DFT results

hydroxylated m-ZrO₂(1̄11) surface (4.5 bridging OH/nm²), reaction OH* + Hacac → acac* + H2O (Hacac = acetylacetone (enol)), 1.33 nm² periodic slab model by r²SCAN+rVV10 -> length of the new Zr-O bond in the product 2.17 Å
OH-terminated amorphous HfO₂ (6.7 OH nm⁻²), reaction ZrCp(NMe2)3 → Zr(C5H5)(NMe2)2* + NMe2* (ZrCp(NMe2)3 = (cyclopentadienyl)tris(dimethylamido)zirconium), 1.19 nm² periodic slab model by r²SCAN+rVV10 (remark: one patch of a glass that a learned potential made) -> length of the new Zr-O bond in the product 2.37 Å, length of the new N-Hf bond in the product 2.13 Å
β-Si₃N₄(0001) with surface group densities of 6.0 nm⁻² for NH₂ and 6.0 nm⁻² for NH, etch step (*N)2(*NH)ZrF + H2O(g) → (*N)2ZrF(OH)···*NH2 (H2O adding across the Zr-N back bond (to *NH); Zr in place of the reacting Si atom; the site also has a dative bond to *NH), lateral cell size: 1.50 nm² by r²SCAN+rVV10 -> length of the new Zr-O bond in the product 2.07 Å, length of the new N-H bond in the product 1.02 Å
amorphous Ta₂O₅ with a surface OH concentration of 4.7 per nm², reaction O-H* + Zr(NMe2)4 → O-Zr(NMe2)3* + HNMe2 (first ligand exchange), 1.27 nm² simulation cell by r²SCAN+rVV10 (remark: one patch of a glass that a learned potential made; other bonds change too) -> length of the new Zr-O bond in the product 1.99 Å
OH-terminated amorphous Al₂O₃ (7.2 OH nm⁻²), reaction O-H* + Zr(NMe2)4 → O-Zr(NMe2)3* + HNMe2 (Zr(NMe2)4 = tetrakis(dimethylamido)zirconium), 1.11 nm² periodic slab model by r²SCAN+rVV10 (remark: one patch of a glass that a learned potential made; the slab has a lower form) -> length of the new Zr-O bond in the product 2.47 Å
hydroxylated hexagonal-phase La₂O₃ (0001) (OH coverage = 10.0 nm⁻²), reaction O-H* + ZrCp(NMe2)3 → O-Zr(C5H5)(NMe2)2* + HNMe2 (first ligand exchange), 1.20 nm² simulation cell by r²SCAN+rVV10 -> length of the new Zr-O bond in the product 1.93 Å